Calculated properties

Formula, Space group, Method, Remark, Result
RhTe5, "Cmmm, orthorhombic", r2SCAN+rVV10, elastically unstable, crystal density 7.08 g/cc
Er2Rh3Si, "R-3m, rhombohedral", r2SCAN, -, real dielectric function ε1(633 nm) -0.80; imaginary permittivity ε″ at 633 nm 23
Fr3Zn2F8, R-3m, HSE06, -, theoretical single-spin-channel band gap 7.39 eV
Pt4Ag3, Cm, r2SCAN, -, reflectance (λ = 450 nm) 61 %; reflectance (λ = 550 nm) 66 %; reflectance (λ = 633 nm) 68 %; reflectance (λ = 650 nm) 68 %